Calculated properties

zinc-blende aluminum arsenide (F-43m, cubic), interstitial Ti, in the lowest form on its migration path | HSE (remark: not checked against measurements) | relaxation volume in charge state +1 with the Fermi level at the valence band maximum: 8.5 Å^3 | relaxation volume in charge state +1 with the Fermi level at the conduction band minimum: 5.1 Å^3
the aqueous equilibrium [SiO(OH)3]⁻ + C6H6O ⇌ [SiO(C6H5O)(OH)2]⁻ + H2O, ligand, in any protonation state: phenolate | r²SCAN-D4/SMD//B3LYP-D4 with 12 explicit outer waters (remark: not checked against measurements, and ωB97M-V/SMD's mean absolute error on binding constants is 2.5 log units) | log_10 K (25 °C): -1.7
NiH(tmeda)Cl adsorbed on Al-terminated NiAl(100), tmeda: tetramethylethylenediamine | rev-vdW-DF2 | net Bader charge of the adsorbate: -2.27 e | ΔΦ (after minus before adsorption) at one adsorbate per 1.49 nm²: -1.09 eV | highest unscaled harmonic adsorbate frequency ω_max: 3062 cm⁻¹
wurtzite-type GaN with calcium substituted on 4.17% and germanium on 4.17% of the cation sites, stress-free, one quasi-random Ga44Ca2Ge2N48 cell | r²SCAN+rVV10 | effective coordination number around Ga: 4.0 | mean bond length at Ga sites: 1.946 Å | effective coordination number around Ca: 4.0 | mean bond length at Ca sites: 2.232 Å | effective coordination number around Ge: 4.0 | mean bond length at Ge sites: 1.879 Å
Y/Au(100) (single adatom) | r²SCAN+rVV10 (remark: the adatom is metastable, as it's lower once it enters or rearranges the surface) | ΔE for adatom–surface atom exchange: -1.216 eV
monoclinic zirconia (P21/c, monoclinic), complex formed by Sr replacing Zr and Ta replacing Zr, in its lowest form at each charge | HSE (remark: not checked against measurements) | shift of the defect formation energy on -1.5% hydrostatic volume change, q = -1, Fermi level pinned at the valence band maximum: 160 meV | shift of the defect formation energy on +1.5% hydrostatic volume change, q = -1, Fermi level pinned at the valence band maximum: -164 meV | change in defect formation energy at -2% biaxial strain in the (001) plane for charge state -1, with the Fermi level at the VBM: 384 meV | change in defect formation energy at +2% biaxial strain in the (001) plane for charge state -1, with the Fermi level at the VBM: -391 meV | ΔE_f (q = -1, E_F = E_VBM) at -1% strain under uniaxial stress along [100]: 87 meV | ΔE_f (q = -1, E_F = E_VBM) at +1% strain under uniaxial stress along [100]: -94 meV
entrance-channel complex of the gas-phase SnH3(CH3) + AlH3 → SnH4 + AlH2(CH3) exchange reaction, singlet | PBE0-D3(BJ)//ωB97X-D3(BJ) (remark: not checked against measurements) | ΔH_298 with respect to the isolated reactants: -40.8 kJ/mol
surface reaction CH3N(C)CHCHO_ads → CH3N(C)CHCO_ads + H_ads on single-crystal Co(0001) | rev-vdW-DF2 | C-H bond length in the transition state (breaking bond): 1.60 Å | magnitude of the imaginary frequency at the transition state in the rigid-slab approximation: 765 cm⁻¹ | q_Bader(ads) at the TS: -1.15 e | ZPE difference between transition state and initial state: -0.20 eV